Computed values

Q: What does a constant relaxation time in r²SCAN with spin-orbit coupling give for thallous chloroplatinate (Tl2PtCl6) (Fm-3m, no. 225) (temperature: 600, doping: 21)?
A: The Seebeck coefficient at 600 K and an electron concentration of 10²¹ cm⁻³ in the constant relaxation time approximation is -79 μV K⁻¹ and the Seebeck coefficient at 600 K and a hole concentration of 10²¹ cm⁻³ in the constant relaxation time approximation is 197 μV K⁻¹.

Q: What does a constant relaxation time in r²SCAN with spin-orbit coupling give for lithium cerium phosphide (Li2CeP2) (P-3m1, no. 164) (temperature: 600, doping: 21)?
A: The Seebeck coefficient at 600 K and an electron concentration of 10²¹ cm⁻³ in the constant relaxation time approximation is -390 μV K⁻¹ and the Seebeck coefficient at 600 K and a hole concentration of 10²¹ cm⁻³ in the constant relaxation time approximation is 238 μV K⁻¹.

Q: What does Boltzmann transport at a constant relaxation time (r²SCAN's bands fitted to HSE06's, with spin-orbit coupling) give for Ag3NbS4 (P-43m) (temperature: 600, bands: hse06, doping: 21)?
A: The Seebeck coefficient at 600 K and an electron concentration of 10²¹ cm⁻³ in the constant relaxation time approximation is -129 μV K⁻¹, the m*_cond (n-type, n = 10²¹ cm⁻³, T = 600 K) is 2.26 m0, the Nv*K* (n-type, n = 10²¹ cm⁻³, T = 600 K) is 1.1, the power factor S²σ at optimal electron doping at 600 K for a relaxation time of 10 fs is 23.3 μW/(cm K²), the maximum n-type power factor along the best axis at 600 K (τ = 10 fs) is 23.3 μW/(cm K²) and the n-type power factor anisotropy at 600 K (best-axis peak over worst-axis value at the same doping) is 1.0.

Task: estimate the a constant relaxation time in r²SCAN with spin-orbit coupling result for lithium copper titanium selenide (Li3CuTiSe4) (P-42m, no. 111) (temperature: 600, doping: 21).
Answer: Seebeck coefficient at 600 K and an electron concentration of 10²¹ cm⁻³ in the constant relaxation time approximation -124 μV K⁻¹ and Seebeck coefficient at 600 K and a hole concentration of 10²¹ cm⁻³ in the constant relaxation time approximation 133 μV K⁻¹

Q: What does a constant relaxation time in r²SCAN with spin-orbit coupling give for Tl2PdCl6 (Fm-3m) (temperature: 600, doping: 21)?
A: The Seebeck coefficient at 600 K and an electron concentration of 10²¹ cm⁻³ in the constant relaxation time approximation is -77 μV K⁻¹ and the Seebeck coefficient at 600 K and a hole concentration of 10²¹ cm⁻³ in the constant relaxation time approximation is 237 μV K⁻¹.